We ran DFT-HSE06 on a silicon substitutional in trigonal Te [P3₁21] (chemical potentials referenced to the elemental phases) (remark: an unsure finite-size correction; not checked against measurements) and found that its defect formation energy with E_F halfway between the VBM and CBM is 0.99 eV.

When a hydrogen interstitial defect adjacent to substitutional tin on the gallium site in wurtzite GaN [P6₃mc] (N↑ − N↓ equivalent to 1 μB at q = +1 and 0 μB at q = 0, higher-lying local minimum at q = +1) is calculated with HISS (remark: one charge is never the lowest (negative U); such values missed their lab check), the ΔE_rel at q = +1, initial geometry q = 0 is 0.93 eV, the Huang–Rhys S of the final charge state +1 after a vertical transition at the geometry of charge state 0 is 21, the effective vibrational energy ħΩ of the charge +1 state along the +1/0 configuration coordinate is 39 meV, the ΔE_rel at q = 0, initial geometry q = +1 is 1.29 eV, the Huang–Rhys S of the final charge state 0 after a vertical transition at the geometry of charge state +1 is 24 and the effective vibrational energy ħΩ of the charge 0 state along the +1/0 configuration coordinate is 51 meV.

When Al/Ru-terminated RuAl(110) with one Al atom 2.1 Å below the surface replaced by I is calculated with BEEF-vdW on rescaled rev-vdW-DF2 geometries (remark: the same calculation in rev-vdW-DF2 missed its lab check on pure metals), the substitutional formation energy E_f (μ_I from gaseous HI minus 1/2 H₂, μ_Al from bulk solid Al) is 3.41 eV and the segregation energy relative to the equivalent site 4.2 Å below the surface (negative if this site is favored) is 0.05 eV.

We ran RPBE on rescaled rev-vdW-DF2 geometries on outward diffusion of C at the Ni/Si-terminated NiSi(111) surface (axes b < a < c, 1.3 C atoms/nm², from its most stable site 2.15 to 4.3 Å deep to that up to 2.15 Å deep) (remark: not checked against measurements; not the effective barrier, as the route passes a lower minimum that would trap the atom) and found that its E_TS − E_IS without zero-point energy is 0.77 eV.

We ran PBEsol on rescaled r²SCAN geometries on the Co-O pair (Co on Cu's site and interstitial O) in Cu [Fm-3m] (108-site supercell) (remark: not checked against measurements) and found that its binding energy of the lowest-energy configuration found (positive = attractive) is 0.277 eV.

When the reaction Ni(Me-amd)2(g) + 4 HCOOH(g) → Ni(s) + 4 HCN(g) + 8 CO(g) + 11 H2(g) (Me-amd: N,N'-dimethylacetamidinate) is calculated with RPBE//rev-vdW-DF2 (remark: this method missed its lab check, putting depositions too far uphill), the reaction energy (electronic) is 13.91 eV, the Gibbs free energy of reaction at 200 °C and 1 bar partial pressure of each gas is -0.84 eV, the Gibbs free energy of reaction at 300 °C and 1 bar partial pressure of each gas is -3.31 eV and the Gibbs free energy of reaction at 400 °C and 1 bar partial pressure of each gas is -5.78 eV.

We ran r²SCAN+rVV10 on the band of the skeletal bend at CH bonded to two C and Si (mixed with the skeletal bend at CH bonded to two C; the higher in wavenumber of 2 such; one mode per cell) at the reacting site after the step Si-H* + CoCp2 → Si-C5H5* + CoH(C5H5) on 2×1-reconstructed (100) face of silicon with one hydrogen atom chemisorbed on every dimer atom (cell covering 1.2 square nanometres) (remark: the product may have lower forms) and found that its contribution of the assigned motion to the band is 49 %.

We ran LDA on rescaled PBEsol geometries on the [1-10]-oriented step edge on the (110) face of MoSi₂ (single-layer step on vicinal C11b (3 3 -2), unreconstructed, L_terrace = 11.7 Å, PBEsol third-lowest-energy termination at midpoint chemical potentials, least-coordinated Mo with CN 5, deficit of 1 Si atom per step period relative to stoichiometry) (remark: such dipoles came out smaller than the few measured ones) and found that its dipole moment per step-edge period μ_step (positive for a work function decrease) is 0.488 D.

When SiH₂Cl₂ adsorbed on the Co/Si-terminated (100) surface of CoSi precovered with 0.6 iPr-dad per nm² (1.56 nm² cell, iPr-dad: 1,4-diisopropyl-1,4-diazabutadiene) is calculated with RPBE//rev-vdW-DF2 (remark: the same calculation in rev-vdW-DF2 missed its lab check on clean surfaces; an adsorbed state may be short-lived), the chemisorption or physisorption energy (negative if bound) is -0.86 eV.

We ran rev-vdW-DF2 on the band of the symmetric C-H stretch of CH3 bonded to Si (the lower in wavenumber of 2 such; one mode per cell) at the reacting site after the step O-H* + HfCl4 → O-HfCl3* + HCl on α-cristobalite SiO₂(101) surface with 2.4 trimethylsiloxy and 2.4 OH groups per nm² (cell covering 1.6 square nanometres) (remark: such values missed their lab check in r2SCAN+rVV10; one of several forms of this termination; the product may have lower forms) and found that its harm. freq. is 2893 cm⁻¹.

We ran B3LYP-D4/C-PCM with 12 explicit outer waters on the [VO(C₆H₆O₇)(OH)(H₂O)] species in an aqueous medium (octahedral, singlet, ligand bound by 1 alcohol O and 2 carboxyl O, protonated at carboxyl O ×2; ligand, in any protonation state: citrate) and found that its number of solute–outer water hydrogen bonds with the solute as acceptor is 7.

We ran PBEsol on HSE06 geometries on substitutional chromium on the lanthanum site in A-La₂O₃ (charge -1, spin 2, about C1 symmetry, nucleus: O with 1 Cr at 2.00 Å and 3 La at 2.34 to 2.49 Å, 2.0 Å from the atom with the most spin, mean of 2 alike) and found that its a_iso(¹⁷O) is 1.33 MHz, its anisotropic part b of the ¹⁷O hyperfine interaction (A∥ = a_iso + 2b) is 1.38 MHz, its oxygen-17 quadrupole coupling constant (QCC) is -1.65 MHz and its spin-up minus spin-down electron count in the atom's Voronoi cell is 0.059 electrons.

When the isolated Ni adatom on Os(0001) at an A step (square microfacet) is calculated with transition-state theory on RPBE with r²SCAN+rVV10's prefactor (remark: the same calculation in r2SCAN+rVV10 missed its lab check on barriers), the hop frequency per pathway along the bottom of the step at 25 °C is 0.042 s⁻¹, the hop frequency per pathway along the bottom of the step at 100 °C is 32 s⁻¹, the hop frequency per pathway along the bottom of the step at 250 °C is 63000 s⁻¹ and the hop frequency per pathway along the bottom of the step at 400 °C is 4.2e+06 s⁻¹.

When Sb at the coincidence interface of Mo(001) with TiN(001) (substituting for Mo 1.8 Å from the interface plane, one solute atom per 0.79 nm², matched at 8:9 surface cells, rotated by 45°, TiN strained by -0.7% and -0.7%) is calculated with DFT-r2SCAN (remark: not checked against measurements; an idealized interface, with no sites tried inside the TiN), the energy of the segregated solute minus that of the solute on a substitutional site in bulk Mo is -1.55 eV.

When one impact of a neutral 25 eV Ar atom on monoclinic HfO₂(-111) hydroxylated with 2.3 nm⁻² terminal and 2.3 nm⁻² bridging OH, then with 3.1 nm⁻² of the OH exchanged for Cl (normal incidence, aimed 0.1 Å from the highest Hf atom, on a line passing 1.87 Å from O at the top and 0.10 Å from Hf 1.0 Å below the top, slab at 0 K, at the moment of greatest force on the projectile) is calculated with r²SCAN molecular dynamics (remark: the total energy wasn't well conserved; one trajectory, not a mean), the E_kin of the projectile is 1.29 eV.

When rutile GeO2 (P42/mnm) with Ti on 4.17% of the Ge sites (1.5×10²¹ cm⁻³) (periodic array of neutral dopants, at the undoped r2SCAN lattice, no spin-orbit coupling) is calculated with LAK on r²SCAN geometries (remark: not checked against measurements), the calculated mean energy of the Ti d level in the gap (above the valence band edge) is 2.90 eV, the calculated bottom of the Ti d level in the gap (above the valence band edge) is 2.89 eV, the calculated top of the Ti d level in the gap (above the valence band edge) is 2.91 eV, the filling of the Ti d level in the gap is 0.0 % and the share on Ti of the Ti d level in the gap is 86 %.